First-principles data

Q: What does r²SCAN give for Nb3V3C4 [No. 38]?
A: The average distance from V to its 4 nearest neighbors is 2.295 Å.